## potassium cobalt fluoride (KCo2F6) (Pmn2_1)
r²SCAN+U results
V/N: 13.7 Å³ per atom

## sodium uranium phosphide (Na15U2P3) (R-3m)
r²SCAN results
remark: the magnetic order is undecided
magnetization M: 0.23 μB per atom

## LuBi3O4Se2 (Cm)
HSE06+D3 results
theoretical minimum direct band gap: 2.05 eV
crystal density: 9.31 g cm⁻³
formation energy ΔEcp relative to the most competing phases: 15 meV atom⁻¹

## Mg3ScBN4 (Cmcm)
HSE results
theoretical VBM–CBM gap: 1.32 eV

## Sc3GeB (Cmmm)
r²SCAN results
crystal density: 4.11 g cm⁻³
formation energy ΔEcp relative to the most competing phases: 223 meV atom⁻¹
E_coh: 4.97 eV atom⁻¹

## NaCrTi2O6 (C2/m)
r²SCAN results
magnetization M: 0.30 μB per atom

## RbAsCl6 (R-3m)
DD-r²SCANH with spin-orbit coupling results
DD-r2SCANH minimum direct gap minus fundamental gap: 0.00 eV

## CsRbBe2V2O8 (P-3m1)
r²SCAN+rVV10 results
theoretical minimum direct band gap: 3.57 eV

## yttrium aluminum chloride (YAlCl6) (P312)
r²SCANh results
ΔHf: -2.20 eV atom⁻¹

## TiReB (Cmcm)
GGA-PBE results
elastic shear modulus: 183 GPa
elastic modulus: 450 GPa

## MnVO3 (Cc), double counting: following, kelvin: 600
PBEsol+DMFT at 600 K, paramagnetic results
paramagnetic DFT+DMFT gap: 0.3 eV
largest dynamically screened local magnetic moment along a single axis in the paramagnetic phase (DMFT): 4.8 μB

## cubic RbMnCl3
constrained RPA (on PBEsol's bands without spin) results
constrained-RPA on-site interaction U for the frontier d manifold: 4.7 eV
JH (cRPA, frontier d bands): 0.49 eV
correlation strength U/W of the frontier d bands from constrained RPA: 2.03
ratio of the intersite electron-transfer energy cost to the hopping-induced orbital broadening: 3.96